transition-state theory on ωB97M-V//r2SCAN+rVV10 gives SiHCl3 adsorbed on methylated a-SiO2 slab modeling SiOCH, bearing 2.8 Si-CH3 groups and 1.4 OH groups per nm² (cell footprint 1.45 nm²) (remark: not checked against measurements; one patch of a glass that a learned potential made; the slab may have a lower form) an Arrhenius desorption activation energy of the intact molecule at 250 °C of 0.43 eV, a 150 °C rate constant for desorption as the intact molecule, as log10(k/s⁻¹) of 10.8, a 250 °C rate constant for desorption as the intact molecule, as log10(k/s⁻¹) of 11.8, a 350 °C rate constant for desorption as the intact molecule, as log10(k/s⁻¹) of 12.4 and a 450 °C rate constant for desorption as the intact molecule, as log10(k/s⁻¹) of 12.9.